CuAu4 [C2/m, monoclinic] / DFT-r2SCAN / mean atomic volume 16.4 Å^3/atom